{"compound": "Co2MnGe", "space_group": "Fm-3m", "system": "As_Mn center, substitution level 1/8", "method": "DFT (PBEsol)", "N(E) within ~0.4 eV of EF [states/eV per atom]": 0.419, "spin polarization near EF [%]": 42.33, "cell spin magnetic moment [μB]": 38, "maximum local spin moment [μB]": 3.090}
{"compound": "V5Se4", "space_group": "I4/m", "system": "Pt_V center (12-fold site), substitution level 1/15", "method": "DFT (r2SCAN)", "N(E) within ~0.4 eV of EF [states/eV per atom]": 0.705}
{"compound": "Ag7Cr", "space_group": "Fm-3m", "system": "Vac_Ag[0] center (next to 12 Ag), 32-atom supercell", "method": "HSEsol", "N(E) within ~0.4 eV of EF [states/eV per atom]": 0.251, "spin polarization near EF [%]": -5.36, "cell spin magnetic moment [μB]": 18.8, "maximum local spin moment [μB]": 4.280}
{"compound": "δ-Al3Pd2", "method": "TM", "N(E) within ~0.4 eV of EF [states/eV per atom]": 0.255}
{"compound": "B2 InPd", "system": "Fe_Pd center, 12.5% Fe substitution", "method": "HSE12", "N(E) within ~0.4 eV of EF [states/eV per atom]": 0.274, "spin polarization near EF [%]": -5.32, "maximum local spin moment [μB]": 3.022}
{"compound": "rocksalt cadmium oxide", "method": "WC", "remark": "doubtful: the average over energy may be far from the value at the Fermi level itself, and can even change the other way", "N(E) within ~0.4 eV of EF [states/eV per atom]": 0.291}
{"compound": "Cu5Mg", "space_group": "P6/mmm", "system": "Zn_Mg center, substitution level 1/6", "method": "MS-B86bl", "N(E) within ~0.4 eV of EF [states/eV per atom]": 0.331}
{"compound": "Al2In2NAs3", "space_group": "Amm2", "system": "Vac_In[0] center (next to 2 As and 2 N), 32-atom supercell", "method": "DFT (PBEsol)", "N(E) within ~0.4 eV of EF [states/eV per atom]": 0.335}
{"compound": "Mo4Ni3", "space_group": "Cmmm", "system": "Ti substituting for Mo (15-fold site), 1 in 16", "method": "DFT (PBEsol)", "N(E) within ~0.4 eV of EF [states/eV per atom]": 1.123}
{"compound": "MgY3N", "space_group": "Pm-3m", "system": "neutral Y interstitial, 40-atom cell", "method": "hybrid DFT (HSE06)", "N(E) within ~0.4 eV of EF [states/eV per atom]": 0.521}
{"compound": "CdAg3", "space_group": "Pm-3m", "method": "DFT (r2SCAN)", "N(E) within ~0.4 eV of EF [states/eV per atom]": 0.252}
{"compound": "MgAgCuIn", "space_group": "F-43m", "system": "Au substituting for In, 1 in 8", "method": "DFT (LDA)", "N(E) within ~0.4 eV of EF [states/eV per atom]": 0.230}